According to r²SCAN+rVV10, WCoPt2 (I4/mmm) has a N(E) within ~0.4 eV of EF of 0.926 states/eV per atom, a spin polarisation near the Fermi level of -39.97 % and a largest on-site spin moment of 1.647 Bohr magnetons.

According to r²SCAN+rVV10, ScAl2 (P63/mmc, hexagonal) has a N(E) within ~0.4 eV of EF of 0.549 states/eV per atom.

At the hybrid DFT (HSE06) level, Y3Sn7 (Cmmm) shows a N(E) within ~0.4 eV of EF of 0.343 states/eV per atom.

At the HISS level, La6Ge3I5 (P-1, triclinic) shows a N(E) within ~0.4 eV of EF of 0.204 states/eV per atom.

According to BEEF-vdW, the neutral point defect Ga_S in HfGaS (P4/nmm, tetragonal) (24-site supercell) has a N(E) within ~0.4 eV of EF of 0.302 states/eV per atom.

At the hybrid DFT (HSE06) level, PtAg3 (P-6m2, hexagonal) shows a N(E) within ~0.4 eV of EF of 0.279 states/eV per atom.

At the hybrid DFT (HSE06) level, the point defect W_La in T′-lanthanum copper oxide (1 of 10 replaced) shows a N(E) within ~0.4 eV of EF of 0.064 states/eV per atom.

According to DFT (r2SCAN), the neutral point defect V_Si (site 1 of 3) in Si6C5Ge (P-4m2, tetragonal) (48-site supercell) has a N(E) within ~0.4 eV of EF of 0.103 states/eV per atom.

At the HISS level, the neutral point defect V_Bi (site 3 of 3) in Sc3Bi2Se (C2/m, monoclinic) (36-site supercell) shows a N(E) within ~0.4 eV of EF of 0.365 states/eV per atom.

At the DFT (r2SCAN) level, the neutral point defect Nb_Ta (next to 4 Au, 4 Nb and 6 Ta) in Ta3Nb2Au (P4/mmm, tetragonal) (24-site supercell) shows a N(E) within ~0.4 eV of EF of 0.934 states/eV per atom.

At the DFT (r2SCAN) level, the neutral point defect C_S in Hf8C3N3S2 (P-3m1, trigonal) (48-site supercell) shows a N(E) within ~0.4 eV of EF of 0.247 states/eV per atom.

According to WC, W5Mo4 (I4/mmm, tetragonal) has a N(E) within ~0.4 eV of EF of 0.556 states/eV per atom.

According to hybrid DFT (HSE06), the neutral point defect Mg_i in Sr2MgAu3Ga4 (P-4m2, tetragonal) (30-site supercell) has a N(E) within ~0.4 eV of EF of 0.387 states/eV per atom.

According to r²SCAN+D3(BJ)+SOC, Ca2Pt3PdGe4 (P-4m2, tetragonal) has a N(E) within ~0.4 eV of EF of 0.423 states/eV per atom.

According to optB88-vdW, the point defect As_W (14-fold site) in β-wolfram (1 of 32 replaced) has a N(E) within ~0.4 eV of EF of 0.482 states/eV per atom.

At the rev-vdW-DF2 level, the neutral point defect Ag_Rh in Ba8Rh3Ag (R-3m, rhombohedral) (24-site supercell) shows a N(E) within ~0.4 eV of EF of 0.647 states/eV per atom.

According to DFT-PBEsol, the point defect Be_Cu in fcc copper (1.85% Be doping) has a N(E) within ~0.4 eV of EF of 0.297 states/eV per atom.

At the DFT (LDA) level, the point defect Se_Ir in rutile iridium(IV) oxide (25% Se doping) shows a N(E) within ~0.4 eV of EF of 0.458 states/eV per atom.

At the hybrid DFT (HSE06) level, the point defect Na_Hf (4-fold site) in Hf3Ge2 (P4/mbm, tetragonal) (1 of 18 replaced) shows a N(E) within ~0.4 eV of EF of 0.421 states/eV per atom.

At the DFT (r2SCAN) level, the point defect Mg_In (next to 1 Al, 5 In and 8 Pd) in Pd4In3Al (P4/mmm, tetragonal) (1 of 12 replaced) shows a N(E) within ~0.4 eV of EF of 0.295 states/eV per atom.

According to SOGGA, Lu6PS4 (Cmcm, orthorhombic) has a N(E) within ~0.4 eV of EF of 0.518 states/eV per atom.

According to vdW-DF3-opt2, W substituting for Ir (site 1 of 2) in TaIr (Pmma) (8.33% W) has a N(E) within ~0.4 eV of EF of 0.784 states/eV per atom.

At the DFT (LDA) level, the point defect I_S in dihafnium sulfide (P63/mmc, hexagonal) (1 of 8 replaced) shows a N(E) within ~0.4 eV of EF of 0.539 states/eV per atom.

According to r²SCAN+SOC, a neutral Pd vacancy (site 4 of 5) in Sc3ZrPd12 (P4/mmm) (32-atom cell) has a N(E) within ~0.4 eV of EF of 0.451 states/eV per atom.

According to DFT (LDA), the point defect Pb_Ga in Heusler Co2MnGa (1 of 8 replaced) has a N(E) within ~0.4 eV of EF of 0.677 states/eV per atom, a spin polarisation near the Fermi level of 59.43 % and a largest on-site spin moment of 2.687 Bohr magnetons.

At the hybrid DFT (HSE06) level, the point defect Al_In in Y6FeIn2 (P-62m, hexagonal) (1 of 6 replaced) shows a N(E) within ~0.4 eV of EF of 0.648 states/eV per atom, a spin polarisation near the Fermi level of 16.65 %, a net magnetic moment of the simulation cell (spin only) of 3.033 Bohr magnetons and a largest on-site spin moment of 2.939 Bohr magnetons.

According to r²SCAN+rVV10, CrRu3 (P63/mmc, hexagonal) has a N(E) within ~0.4 eV of EF of 0.989 states/eV per atom.

At the DFT (LDA) level, the neutral point defect V_Y (next to 2 Cu and 5 Pd) in Y4Pd3Cu (Pmm2, orthorhombic) (32-site supercell) shows a N(E) within ~0.4 eV of EF of 0.700 states/eV per atom.

At the DFT (r2SCAN) level, the point defect Ga_Sn (site 2 of 4) in La3Ru2Sn7 (P2/m, monoclinic) (1 of 14 replaced) shows a N(E) within ~0.4 eV of EF of 0.599 states/eV per atom.

At the DFT (r2SCAN) level, Cu2Pd5 (C2/m, monoclinic) shows a N(E) within ~0.4 eV of EF of 1.135 states/eV per atom.

At the HSE06+D3(BJ) level, Pt5SSe5Te4 (P3m1, trigonal) shows a N(E) within ~0.4 eV of EF of 0.251 states/eV per atom.

At the hybrid DFT (HSE06) level, the neutral point defect Al_Sb (6-fold site) in In5AlAs3Sb3 (Amm2, orthorhombic) (24-site supercell) shows a N(E) within ~0.4 eV of EF of 0.329 states/eV per atom.